We ran r²SCAN on a Ga atom (bonded to 4 O; 3.52 Å from the defect) at interstitial H (charge +1; as a hydroxyl; nearest metals Ga at 2.4 Å, Ga at 2.5 Å, Ga at 2.6 Å, Ga at 2.6 Å and Ga at 2.7 Å) in a-Ga2O3 (remark: not checked against measurements; a learned potential made the glass; without the cell's charged background, about 0.2 eV higher per unit of positive charge; with the core hole its sign may differ) and found that its Ga 1s binding energy shift in the initial-state approximation, relative to the Ga mean in the pristine film is -0.22 eV and its initial-state contribution to the Ga 1s binding energy shift, referenced to the same atom with no defect present is 0.04 eV.

When a Ga atom (with a share of the trapped electrons; neighbours O at 1.85, 1.91 and 1.93 Å; nearest metal In at 2.60 Å; 2.54 Å from the defect) at interstitial H (charge -1; as a hydroxyl; nearest metals Ga at 2.5 Å, In at 2.6 Å, In at 2.8 Å, In at 2.8 Å and In at 3.1 Å) in amorphous InGaZnO4 of low density (5.24 g/cm³) is calculated with r²SCAN (remark: not checked against measurements; a learned potential made the glass; metals trap two of the electrons, and in HSE06 such forms are almost never as stable as charge +1; without the cell's charged background, about 0.2 eV higher per unit of positive charge; with the core hole its sign may differ), the Ga 1s binding energy shift in the initial-state approximation, relative to the Ga mean in the pristine film is 0.33 eV and the initial-state contribution to the Ga 1s binding energy shift, referenced to the same atom with no defect present is -0.09 eV.

We ran r²SCAN on a Ga atom (bonded to 4 O; 3.94 Å from the defect) at an O vacancy holding one H (charge +1; as H on metal; the missing O was bonded to 1 In and 3 Ga; nearest metals Ga at 2.0 Å, In at 2.3 Å, Ga at 2.4 Å, Ga at 2.9 Å and In at 3.6 Å) in amorphous In-Ga oxide (In:Ga = 1:5) (remark: not checked against measurements; a learned potential made the glass; without the cell's charged background, about 0.2 eV higher per unit of positive charge; with the core hole its sign may differ) and found that its Ga 1s binding energy shift in the initial-state approximation, relative to the Ga mean in the pristine film is 0.24 eV and its initial-state contribution to the Ga 1s binding energy shift, referenced to the same atom with no defect present is 0.07 eV.

We ran r²SCAN on a Ga atom (bonded to 5 O; 3.82 Å from the defect) at interstitial H (charge -1; as a hydroxyl; nearest metals Zn at 2.4 Å, Ga at 2.5 Å, In at 2.5 Å, In at 3.0 Å and Ga at 3.2 Å) in amorphous In-Ga-Zn-O (In:Ga:Zn = 2:2:1) (remark: not checked against measurements; a learned potential made the glass; it may ionize in a larger cell; metals trap two of the electrons, and in HSE06 such forms are almost never as stable as charge +1; without the cell's charged background, about 0.2 eV higher per unit of positive charge; with the core hole its sign may differ) and found that its Ga 1s binding energy shift in the initial-state approximation, relative to the Ga mean in the pristine film is 0.02 eV and its initial-state contribution to the Ga 1s binding energy shift, referenced to the same atom with no defect present is -0.17 eV.

When a Ga atom (bonded to 4 O; 2.92 Å from the defect) at interstitial H (charge -1; as H on metal; nearest metals Zn at 1.6 Å, Zn at 1.8 Å, Zn at 2.6 Å, Ga at 2.9 Å and Zn at 3.2 Å) in amorphous oxide of Ga and Zn in the atomic ratio 1:5 is calculated with r²SCAN (remark: not checked against measurements; a learned potential made the glass; usually not the lowest form at this charge; without the cell's charged background, about 0.2 eV higher per unit of positive charge; with the core hole its sign may differ), the Ga 1s binding energy shift in the initial-state approximation, relative to the Ga mean in the pristine film is -0.08 eV and the initial-state contribution to the Ga 1s binding energy shift, referenced to the same atom with no defect present is -0.10 eV.

We ran r²SCAN on a Ga atom (bonded to 5 O; 3.74 Å from the defect) at interstitial H (charge -1; as H on metal; nearest metals In at 1.9 Å, In at 1.9 Å, Ga at 2.7 Å, Ga at 2.8 Å and Ga at 3.3 Å) in amorphous In-Ga oxide (In:Ga = 1:2) (remark: not checked against measurements; a learned potential made the glass; usually not the lowest form at this charge; without the cell's charged background, about 0.2 eV higher per unit of positive charge; with the core hole its sign may differ) and found that its Ga 1s binding energy shift in the initial-state approximation, relative to the Ga mean in the pristine film is -0.03 eV and its initial-state contribution to the Ga 1s binding energy shift, referenced to the same atom with no defect present is -0.05 eV.

When a Ga atom (bonded to 6 O; 3.86 Å from the defect) at interstitial H (charge -1; as a hydroxyl; nearest metals Ga at 2.4 Å, Zn at 2.5 Å, Zn at 2.5 Å, Ga at 2.8 Å and In at 3.0 Å) in amorphous In-Ga-Zn oxide (In:Ga:Zn = 1:4:1) is calculated with r²SCAN (remark: not checked against measurements; a learned potential made the glass; it may ionize in a larger cell; metals trap two of the electrons, and in HSE06 such forms are almost never as stable as charge +1; without the cell's charged background, about 0.2 eV higher per unit of positive charge; with the core hole its sign may differ), the Ga 1s binding energy shift in the initial-state approximation, relative to the Ga mean in the pristine film is -0.27 eV and the initial-state contribution to the Ga 1s binding energy shift, referenced to the same atom with no defect present is 0.07 eV.

We ran r²SCAN on a Ga atom (bonded to 5 O; 2.37 Å from the defect) at interstitial H (charge -1; as a hydroxyl; nearest metals Ga at 2.4 Å, Ga at 2.4 Å, Ga at 2.5 Å, Ga at 2.5 Å and Ga at 2.6 Å) in amorphous oxide of Ga and Zn in the atomic ratio 2:1 (remark: not checked against measurements; a learned potential made the glass; metals trap two of the electrons, and in HSE06 such forms are almost never as stable as charge +1; without the cell's charged background, about 0.2 eV higher per unit of positive charge; with the core hole its sign may differ) and found that its Ga 1s binding energy shift in the initial-state approximation, relative to the Ga mean in the pristine film is 0.53 eV and its initial-state contribution to the Ga 1s binding energy shift, referenced to the same atom with no defect present is 0.23 eV.